Computed values

* Ca2MgPd3 (R-3m): r²SCAN unscreened plasma energy of free electrons 4.64 eV, least unscreened plasma energy over polarisations 4.31 eV, lowest plasmon 8.89 eV, plasmonic quality −ε1/ε2 at 633 nm 0.87, sunlight absorbed by an opaque piece 35 %, daylight through a 10 nm film 41 %